Calculated properties

When the perovskite modification of PbTiO3 ((110) epilayer with +2% biaxial strain, sp. gr. P1) is calculated with r2SCAN+rVV10 (remark: not checked against measurements), the average bond length d_av of Pb is 2.647 angstrom, the length of the shortest bond to any lead atom is 2.434 angstrom, the effective co-ordination number of lead is 7.8, the largest deviation of Pb from its ideal lattice site is 0.51 angstrom, the average bond length d_av of Ti is 1.909 angstrom and the length of the shortest bond to any titanium atom is 1.779 angstrom.